Calculated properties

r2SCAN+U and HSE06 predicts that Ba2FeScO6 [Fm-3m] has a frequency ω of the strongest infrared-active mode of 211 1/cm, an absolute infrared intensity of the most intense band of 10308 km/mol, an infrared intensity sum of 15724 km/mol and a highest polar LO phonon frequency of 658 1/cm.
r2SCAN+U and HSE06 predicts that CsK2Fe3P4O14Cl [No. 2] has a frequency ω of the strongest infrared-active mode of 1077 1/cm, an absolute infrared intensity of the most intense band of 2152 km/mol, an infrared intensity sum of 14308 km/mol and a highest polar LO phonon frequency of 1249 1/cm.
DFT (r2SCAN) predicts that KDyC2O6 [No. 15] has a frequency ω of the strongest infrared-active mode of 1533 1/cm, an absolute infrared intensity of the most intense band of 2693 km/mol, an infrared intensity sum of 8051 km/mol and a highest polar LO phonon frequency of 1657 1/cm.
r2SCAN+rVV10 and r2SCAN predicts that Tl2B2Se7 [No. 15] has a frequency ω of the strongest infrared-active mode of 626 1/cm, an absolute infrared intensity of the most intense band of 341 km/mol, an infrared intensity sum of 1143 km/mol and a highest polar LO phonon frequency of 658 1/cm.
DFT (r2SCAN) gives HgF2 [No. 225] a frequency ω of the strongest infrared-active mode of 192 1/cm, an absolute infrared intensity of the most intense band of 675 km/mol, an infrared intensity sum of 675 km/mol and a highest polar LO phonon frequency of 339 1/cm.
DFT (r2SCAN) predicts that CuBa2F7 [No. 15] has a frequency ω of the strongest infrared-active mode of 176 1/cm, an absolute infrared intensity of the most intense band of 328 km/mol, an infrared intensity sum of 1947 km/mol and a highest polar LO phonon frequency of 678 1/cm.
DFT (r2SCAN) gives BaSnTeO6 [P-31c] a frequency ω of the strongest infrared-active mode of 521 1/cm, an absolute infrared intensity of the most intense band of 2371 km/mol, an infrared intensity sum of 5268 km/mol and a highest polar LO phonon frequency of 692 1/cm.
r2SCAN+rVV10 and r2SCAN predicts that AlSiAsS [P3m1] has a frequency ω of the strongest infrared-active mode of 375 1/cm, an absolute infrared intensity of the most intense band of 656 km/mol, an infrared intensity sum of 955 km/mol and a highest polar LO phonon frequency of 515 1/cm.
DFT (r2SCAN) gives Sr2MgWO6 [I4/m] a frequency ω of the strongest infrared-active mode of 295 1/cm, an absolute infrared intensity of the most intense band of 2844 km/mol, an infrared intensity sum of 9442 km/mol and a highest polar LO phonon frequency of 766 1/cm.
DFT (r2SCAN) gives NdGaO3 [Pnma] a frequency ω of the strongest infrared-active mode of 281 1/cm, an absolute infrared intensity of the most intense band of 489 km/mol, an infrared intensity sum of 4169 km/mol and a highest polar LO phonon frequency of 649 1/cm.
DFT (r2SCAN) gives RhBa4SbO8 [No. 65] a frequency ω of the strongest infrared-active mode of 593 1/cm, an absolute infrared intensity of the most intense band of 1725 km/mol, an infrared intensity sum of 11050 km/mol and a highest polar LO phonon frequency of 691 1/cm.
r2SCAN+U and HSE06 gives TiMnCa2O6 [No. 14] a frequency ω of the strongest infrared-active mode of 247 1/cm, an absolute infrared intensity of the most intense band of 3734 km/mol, an infrared intensity sum of 18218 km/mol and a highest polar LO phonon frequency of 801 1/cm.